wz-BeO with a cation-site Mg concentration of 4.17%, zero external stress, random alloy modelled by one Be46Mg2O48 SQS
functional: r2SCAN+rVV10
remark: not checked against measurements
static dielectric constant in the c-plane, strain-clamped: 6.82
low-frequency dielectric constant for E ∥ c, clamped cell: 7.64
ε∞,⊥: 2.95
ε∞,∥: 3.00

β-Si3N4 in P63/m, Sc on Si's site
functional: r2SCAN
QTAIM charge of the Sc atom with the defect in the -1 charge state: 1.91 e
QTAIM charge of the Sc atom with the defect in the -2 charge state: 1.74 e

O vacancy with an extra NH near the interface between amorphous InGaZnO4 and its amorphous SiO2 overlayer (structural model 2), 2.3 angstroms inside the InGaZnO4 (amorphous) from interface 1
functional: HISS
remark: one site in one model; the defect moves or rebonds away from this site; an unsure charge correction; a lower structure may be missing; the passivant doesn't stay bonded at the defect; includes a wider rearrangement of the stack; not checked against measurements
energy released on binding a free NH radical (positive if bound), charge +2 throughout: 1.41 eV
energy gain upon attaching a gas-phase NH radical (EF − E_VBM = 0 in amorphous InGaZnO4): 4.85 eV
energy released on attaching a gas-phase NH radical with EF midway between the VBM and CBM of amorphous InGaZnO4: 1.76 eV

amorphous In-Ga-Zn oxide (In:Ga:Zn = 1:3:2), nearest metal to an H on metal at an O vacancy holding one H (charge +1)
functional: LAK ΔSCF on r2SCAN geometries
remark: not checked against measurements; a learned potential made the glass; without the cell's charged background, about 0.2 eV higher per unit of positive charge
mean Ga 2p core-level binding-energy shift over 14 Ga sites (relative to the Ga mean in the defect-free film): 0.32 eV
Ga 2p BE shift vs. the defect-free film's Ga mean (lowest of 14 Ga sites): -0.04 eV
Ga 2p core-level binding energy shift relative to the Ga average in the defect-free film (maximum over 14 sites where the atom is Ga): 0.80 eV
average Ga 2p binding energy of the 10 sites bonded to 3 O and 1 H minus the average for Ga in the defect-free film: 0.31 eV
average Ga 2p binding energy of the 4 sites bonded to 4 O and 1 H minus the average for Ga in the defect-free film: 0.36 eV

interstitial H near the interface of SiO2 on Si(001) under 1.5% biaxial compression, depth of 0.5 Å in amorphous SiO2 from interface 1, 1 Si neighbor(s) in charge state +1, 1 Si neighbor(s) in charge state -1
functional: HSE06
remark: one site in one model; shallow levels aren't counted
q for all EF within the Si band gap: 1 e

the aqueous equilibrium [Ga(H2O)6]³⁺ + C5H7O2⁻ ⇌ [Ga(C5H7O2)(H2O)4]²⁺ + 2 H2O, ligand, in any protonation state: acetylacetonate
functional: r2SCAN-D4/SMD//B3LYP-D4 with no outer waters
remark: the same calculation in ωB97M-V/SMD missed its lab check; the method's mean absolute error on like measurements is 8.8 log units
log10 of the association constant at 25 °C: 24.1

unimolecular decomposition of MoHF3(g) to MoF3(g) and H(g)
functional: ωB97M-V//ωB97X-D3(BJ)
remark: not checked against measurements
bond strength (BDE, 0 K): 2.44 eV

TaCl5(ads) on a-HfO2, OH site density 6.7 /nm², molecularly adsorbed at 0.84 per nm²
functional: r2SCAN+rVV10
remark: one small patch, and a learned potential made the glass; a bond of the surface opens
shortest bond from adsorbate Cl to surface Hf: 2.66 Å
shortest bond from adsorbate Ta to surface O: 1.89 Å
O-H(surf)···Cl hydrogen bond length (shortest, H···Cl): 2.19 Å
maximum change in Ta–Cl bond length upon adsorption: 0.319 Å

H⁻ formation from gaseous MoH2F4 by electron-induced ion-pair dissociation, leaving a rearranged MoHF4⁺ fragment
functional: r2SCAN-D4//ωB97X-D3(BJ)
remark: not checked against measurements; lacks the spin-orbit correction
reaction threshold energy from thermochemistry at 0 K: 10.62 eV

clean In2O3(111) surface of the bixbyite phase, ligand transfer O* + BF3 → O-BF2* + F*, which hands F to a top In atom (originally bonded to 5 O), 1.78 nm^2 surface supercell
functional: r2SCAN+rVV10
fluorine-indium distance in the transition-state geometry, for the bond that forms: 3.40 Å
boron-oxygen distance in the transition-state geometry, for the bond that forms: 1.36 Å
boron-fluorine distance in the transition-state geometry, for the bond that breaks: 2.46 Å
ν_imag of the transition state (lower bound): 78 cm-1

clean (111) surface of platinum, MoCl5 adsorbed on a full inhibitor layer of 3-hexyne (bound by hexyne → C6H9* + ½ H2; 3.0 per nm²), less one molecule per cell,, simulation cell cross-section 1.67 nm²
functional: r2SCAN+rVV10
remark: not checked against measurements
molecular adsorption energy (negative if bound): -2.08 eV

methylated a-SiO2 slab modeling SiOCH, bearing 2.8 Si-CH3 groups and 1.4 OH groups per nm², tetrakis(dimethylamido)titanium adsorbed, simulation cell cross-section 1.45 nm²
functional: rev-vdW-DF2//r2SCAN+rVV10
remark: not checked against measurements; one patch of a glass that a learned potential made; the slab may have a lower form
molecular adsorption energy (negative if bound): -0.88 eV

cubic InP in #216, S atom occupying a P lattice site (S_P), defect charge of +1
functional: r2SCAN
shortest S–In distance around S (×4): 2.67 Å
stretching force constant between sulfur and each of its 4 nearest indium atoms: 2.5 eV/Å²

ferroelectric Pca2_1 HfO2(001) film sandwiched between V(110) electrodes under short-circuit conditions, 8 cation planes thick, bcc V strained to fit the film, abrupt single-domain model, polarization counted from cubic fluorite, planes counted from the interface that the polarization points away from
functional: r2SCAN+rVV10
remark: not checked against measurements
mean QTAIM charge of the cations in cation plane 7: 2.64 e
mean QTAIM charge of the cations in cation plane 8: 2.04 e

a-InGaZnO4 obtained at a quenching rate of 3 K ps⁻¹, O atom (bonded to 2 In and 1 Ga; to 1 In, 1 Ga and 1 Zn without the defect; 3.06 Å from the defect) at an O vacancy holding two H (charge +2; as one H on metal and a hydroxyl; the missing O was bonded to 2 In and 1 Zn; nearest metals In at 2.1 Å, Zn at 2.1 Å, In at 2.2 Å, Ga at 2.9 Å and Zn at 3.4 Å)
functional: HSE06 on r2SCAN geometries
remark: such values missed their lab check; a learned potential made the glass
¹⁷O QCC (C_Q): 5.89 MHz

amorphous Ga-Zn mixed oxide with a molar Ga-to-Zn ratio of 1:5, Ga atom (bonded to 4 O; 3.25 Å from the defect) at interstitial H (charge -1; as a hydroxyl; nearest metals Zn at 2.4 Å, Zn at 2.4 Å, Zn at 2.4 Å, Ga at 2.9 Å and Zn at 2.9 Å)
functional: r2SCAN
remark: such values missed their lab check; a learned potential made the glass; metals trap two of the electrons, and in HSE06 such forms are almost never as stable as charge +1
nuclear quadrupole coupling constant C_Q of ⁷¹Ga: 10.7 MHz
asymmetry ηQ of the quadrupole coupling tensor: 0.70

amorphous In-Ga-Zn-O (In:Ga:Zn = 10:1:1), In atom (bonded to 5 O; 2.51 Å from the defect) at an O vacancy holding one H (charge +1; as H on metal; the missing O was bonded to 4 In; nearest metals In at 2.2 Å, In at 2.2 Å, In at 2.5 Å, In at 3.1 Å and Zn at 3.4 Å)
functional: LAK on r2SCAN geometries
remark: such values missed their lab check, which had only other elements; a learned potential made the glass
¹¹⁵In C_Q: -373 MHz

ZrO2 in Pca21, N on O's site, on the 4a site with 3 Zr + 1 O neighbours at a mean 2.23 Å
functional: HSE06
remark: a further charge may be stable; the carriers may be the host's own; a charge may not be stable; not checked against measurements
highest thermodynamically stable charge state: 5 e

phosphosilicate glass with one P to eight Si (modelled as Si32P4O74), reaction P-O + HCl → P-Cl + H-O of one molecule with one P-O bond, at one 1.58 Å bond picked for a low transition state, with the attacked P bonded to 4 O, and the leaving O to 1 P and 1 Si at an angle of 137° to the bond
functional: r2SCAN+rVV10
remark: this method missed its lab check on reaction energies; the glass is a bond-switching model
reaction energy ΔE referenced to the isolated molecule and the bare glass, negative if favorable: -0.04 eV

O2 adsorbed on freestanding monolayer h-BN, molecularly adsorbed at 0.74 per nm²
functional: r2SCAN+rVV10
surface deformation energy: 0.00 eV
deformation energy of the adsorbate: 0.00 eV
ΔE_int of the deformed adsorbate and slab: -0.12 eV
nonlocal correlation contribution to the adsorption energy (dispersion): -0.07 eV
change in zero-point energy upon adsorption: 0.01 eV
ω_max of the adsorbate (harmonic): 1619 cm-1

Ir(CH2CHCH2)(CO)3 adsorbed on Ir(211) precovered with 5.5 H per nm², 1.82 nm² cell
functional: r2SCAN+rVV10//rev-vdW-DF2
remark: the same calculation in rev-vdW-DF2 missed its lab check on clean surfaces; an adsorbed state may be short-lived; only a state on top of the layer, and a chemisorbed one may have been missed; it may split as it lands
adsorption energy E_ads (negative = bound): -0.69 eV

B-Ta2O5 in #15, Er atom occupying a Ta lattice site (Er_Ta), atoms exchanged with reservoirs of the pure elements
functional: rev-vdW-DF2 with HSE06 band edges
remark: the guest's 4f shell is frozen; not checked against measurements
ΔHf (EF = E_VBM + Eg/2): 1.24 eV
most stable charge state with the Fermi level at midgap: -2 e

Si–Si bond-breaking reaction of F⁻ with SiH(GeH3)2-SiH3, a cluster model for SiGe, in water, plus 3 explicit H2O, etchant conc. 1 M, proceeding associatively
functional: ωB97M-V/SMD//B3LYP-D4
remark: this method missed its lab check; the change with temperature is unreliable
maximum Gibbs energy rise from the reactants or any minimum to a later transition state at 80 °C: 122.4 kJ mol⁻¹
decadic logarithm of the Eyring–Polanyi rate per bond in s⁻¹ at 80 °C with etchant at 1 mol dm⁻³: -5.2

2-atom Au cluster on the clean buckled-dimer Si(100)-p(2×2) surface, no chemical reaction with the support
functional: HSE06+D3(BJ)//r2SCAN+rVV10
remark: the same calculation in r2SCAN+rVV10 missed its lab check; may include a change of the surface itself; a much lower form may have been missed; the program warned about an electronic state; the heaped form may be barely stable, or a saddle
energy of the heaped or upright form less the flat-lying form: 2.44 eV

amorphous In-Ga-Zn-O (In:Ga:Zn = 3:1:2), Ga atom (neighbours O at 1.84, 1.85 and 1.89 Å; H at 1.55 Å; nearest metal Ga at 3.00 Å; 1.55 Å from the defect) at an O vacancy holding one H (charge -1; as H on metal; the missing O was bonded to 2 In and 1 Ga; nearest metals Ga at 1.8 Å, In at 2.2 Å, In at 2.4 Å, Ga at 3.4 Å and Zn at 3.5 Å)
functional: LAK on r2SCAN geometries
remark: such values missed their lab check; a learned potential made the glass; it may ionize in a larger cell; metals trap two of the electrons, and in HSE06 such forms are almost never as stable as charge +1
nuclear quadrupole coupling constant C_Q of ⁷¹Ga: -22.7 MHz
asymmetry ηQ of the quadrupole coupling tensor: 0.24

gaseous MoMeF2, name: difluoro(methyl)molybdenum
functional: binary-encounter-Bethe (BEB) theory on Hartree-Fock orbitals with an ωB97M-V threshold
remark: not checked against measurements; Hartree-Fock's electronic state may differ from DFT's
total electron ionization (EI) cross-section maximum: 9.01 Å²
electron energy at the peak of the ionisation cross section: 92 eV

B-O bond cleavage in BF2-OSi(OH)3 (a borosilicate glass cluster model) by HF with H3O⁺ in aqueous solution, extra explicit H2O: 3, etchant: 1 mol/L, preassociated, mechanism: associative
functional: r2SCAN-D4/SMD//B3LYP-D4
remark: this method missed its lab check; rough, as its top isn't a saddle
maximum Gibbs energy rise from the reactants or any minimum to a later transition state at 25 °C: 65.4 kJ mol⁻¹
lg(k/s⁻¹) per bond from Eyring theory at 25 °C and c(preassociated etchant) = 1 mol/L: 1.3

gaseous CuCp(NMe3), name: (cyclopentadienyl)(trimethylamine)copper
functional: ωB97M-V//ωB97X-D3(BJ)
remark: not checked against measurements; the ion is at best metastable; a dipole-bound anion wouldn't show in this basis
adiabatic electron affinity (AEA) with the anion as a loose complex of fragments: -0.60 eV

the gas-phase reaction AlMe2F → AlMe2 + F
functional: a collision-limit estimate on ωB97M-V//PBE0-D3(BJ)
remark: not checked against measurements
log10(k∞,max/s⁻¹) at 200 °C: -58.0
log10(k∞,max/s⁻¹) at 300 °C: -45.0
log10(k∞,max/s⁻¹) at 400 °C: -35.9

SiF2* on W(110)
functional: rev-vdW-DF2
remark: this method missed its lab check
adsorption energy E_ads (negative = bound): -2.49 eV
formation energy taking HF(g), SiH4(g) and H2(g) as reference states: -3.59 eV

polar Pca2₁ ZrO2 with anion-site N at 3.12% and charge-compensating O vacancies at 1.56% of the O sites, single-domain (111)-oriented film, 0% biaxial strain, Zr32O61N2 supercell, axis 1 along the long axis, axis 3 along the polarization referenced to fluorite
functional: LDA
remark: not checked against measurements
piezoelectric coefficient e33: -1.43 C m⁻²
piezoelectric coefficient e31: -0.88 C m⁻²
piezoelectric coefficient e32: -1.48 C m⁻²
piezoelectric coefficient e15: -0.12 C m⁻²
piezoelectric coefficient e24: 0.75 C m⁻²

RuAl(110) (clean surface), C atom (in C2H5Zn; bonded to 2 H, C and Zn) of reacted ZnEt2 (split into C2H5Zn (on Ru) and C2H5 (on Ru)), areal coverage of 1.00 per square nanometer
functional: r2SCAN ΔSCF on r2SCAN+rVV10 geometries
remark: its lab check passed, but had no case like this; other products may be lower
C 1s core-level binding energy relative to EF (calibrated against one experimental peak): 283.16 eV